Computed values

H-terminated Si(100)-(2×1), one H per surface dimer atom, bis(acetylacetonato)dioxomolybdenum adsorbed, supercell area 2.36 nm², p_gas = 10 Pa; transition-state theory on HSE06-D3(BJ)//r²SCAN+rVV10 (remark: not checked against measurements); log10 of the equilibrium fractional coverage by the intact molecule, ignoring reactions (250 °C) -4.9
distorted cubic TaN(100), bare, MoO2Br2 adsorbed, supercell area of 1.54 nm²; transition-state theory on optB88-vdW//r²SCAN+rVV10 (remark: not checked against measurements; its electronic state is in doubt; the ideal slab's distortion is peculiar to this cell); Arrhenius activation energy of molecular desorption (250 °C) 5.87 eV; log10 of the rate constant of molecular desorption in s⁻¹ (150 °C) -50.5; log10 of the rate constant of molecular desorption in s⁻¹ (250 °C) -37.1; log10 of the rate constant of molecular desorption in s⁻¹ (350 °C) -28.0; log10 of the rate constant of molecular desorption in s⁻¹ (450 °C) -21.5
bare Rh(111), reaction Ru(tmm)(CO)3 → C7H5O3Ru* + H* (by C-H scission; Ru(tmm)(CO)3 = tricarbonyl(trimethylenemethane)ruthenium), 0.99 nm² cell; RPBE//r²SCAN+rVV10 (remark: r2SCAN+rVV10 missed its lab check on barriers; its electronic state is in doubt; other bonds change too; r2SCAN+rVV10's magnetism here may be an artefact); transition-state energy (relative to the separated reactants) -0.26 eV; largest barrier from a minimum on the path itself 0.30 eV
methylated a-SiO2 representing SiOCH, with surface densities of 2.8 nm⁻² for Si-CH3 and 1.4 nm⁻² for OH, Co(CO)3(NO) adsorbed on a full inhibitor layer of (dimethylamino)trimethylsilane (bound by SiMe3(NMe2) + H* → SiC3H9* + C2H7N; 0.7 per nm²), supercell area 1.45 nm², p_gas = 10 Pa; transition-state theory on r²SCAN+rVV10 (remark: not checked against measurements; one patch of a glass that a learned potential made; the slab may have a lower form; with estimated vibrations); log10 of the equilibrium fractional coverage by the intact molecule, ignoring reactions (250 °C) -8.3
hydroxylated rutile SnO2(110), with 4.7 terminal OH and 4.7 bridging OH per nm², MoO2Cl2 adsorbed on a full inhibitor layer of (dimethylamino)trimethylsilane (bound by SiMe3(NMe2) + H* → SiC3H9* + C2H7N; 2.3 per nm²), 1.29 nm² cell; rev-vdW-DF2//r²SCAN+rVV10 (remark: not checked against measurements; sensitive to the slab's thickness); molecular adsorption energy (negative if bound) -0.21 eV
clean TiN(100) surface, reaction MoO2(acac)2 → C10H13MoO6* + H* (by C-H scission, on the surface's metal atoms; MoO2(acac)2 = bis(acetylacetonato)dioxomolybdenum), supercell area 1.78 nm², p_gas = 10 Pa; transition-state theory on r²SCAN+rVV10 (remark: this method missed its lab check on sticking probabilities; crowded by its periodic images; the adsorbed molecule has a nearly broken bond; with estimated vibrations); Arrhenius activation energy of the reaction from the adsorbed state (250 °C) 1.04 eV; log10 of the prefactor of the reaction from the adsorbed state in s⁻¹ (250 °C) 12.2; log10 of the rate constant of the reaction from the adsorbed state in s⁻¹ (250 °C) 2.2
bare W(110) surface, bis(tert-butylimido)bis(dimethylamido)molybdenum adsorbed on a full inhibitor layer of aniline (bound by aniline → C6H6N* + ½ H2; 2.7 per nm²), supercell area 1.48 nm², p_gas = 10 Pa; transition-state theory on rev-vdW-DF2//r²SCAN+rVV10 (remark: not checked against measurements; with estimated vibrations); log10 of the equilibrium fractional coverage by the intact molecule, ignoring reactions (250 °C) -7.9
amorphous HfO2 with 6.7 OH per nm², tetrakis(dimethylamido)hafnium adsorbed on a full inhibitor layer of butyl(dimethylamino)dimethylsilane (bound by SiMe2(nBu)(NMe2) + H* → SiC6H15* + C2H7N; 2.5 per nm²), 1.19 nm² cell; ωB97M-V//r²SCAN+rVV10 (remark: not checked against measurements; one patch of a glass that a learned potential made); molecular adsorption energy (negative if bound) -0.85 eV
disordered RuO2 layer on Ru(0001), with 3.8 OH per nm² (a model of ruthenium's native oxide), carrying the product of O-H* + MoF6 → O-MoF5* + HF, reaction MoF5* + H2 → MoHF4* + HF, 1.57 nm² cell; optB88-vdW//r²SCAN+rVV10 (remark: not checked against measurements; its electronic state is in doubt; one patch of a glass that a learned potential made; the precursor's own reaction is doubtful; the product isn't quite the equation's); reaction energy (from the separated reactants to the adsorbed products) 1.15 eV; reaction energy (from the separated reactants to the separated products) 1.24 eV
0.25 ML O(hcp)/Ru(0001) in the (2×2) phase, reaction MoO2Cl2 → MoO2Cl* + Cl* at a full inhibitor layer of aniline (bound by aniline → C6H6N* + ½ H2; 4.0 per nm²), less one molecule per cell,, supercell area 1.76 nm², p_gas = 10 Pa; transition-state theory on rev-vdW-DF2//r²SCAN+rVV10 (remark: not checked against measurements; an upper limit; with estimated vibrations); log10 of the net rate per site in s⁻¹, ignoring competing reactions (250 °C) 4.2; log10 of the net rate per site in s⁻¹, ignoring competing reactions (400 °C) 3.6; log10 of the net rate per site in s⁻¹, ignoring competing reactions (550 °C) 0.6
Mo(110), with half a layer of O in threefold hollows (2×1), reaction C4H9S* → C4H8 + S* + H* at a full inhibitor layer of butanethiol (bound by BuSH → C4H9S* + ½ H2; 5.0 per nm²), 1.82 nm² cell; RPBE//r²SCAN+rVV10 (remark: r2SCAN+rVV10 missed its lab check on layers' densities and losses); activation barrier 1.59 eV; reaction energy (to the adsorbed products) 0.50 eV; reaction energy (to the separated products) -0.26 eV; desorption energy of the gaseous product -0.77 eV
hydroxylated monoclinic ZrO2(-111), with 4.5 bridging OH per nm², carrying the product of O-H* + MoO2Br2 → O-MoO2Br* + HBr, reaction MoO2Br* + H2 → (MoO2Br·H2)* (with its H-H bond parted), 1.33 nm² cell; HSE06-D3(BJ)//r²SCAN+rVV10 (remark: not checked against measurements; its electronic state is in doubt); activation barrier (from the adsorbed state) 1.68 eV; transition-state energy (relative to the separated reactants) 1.47 eV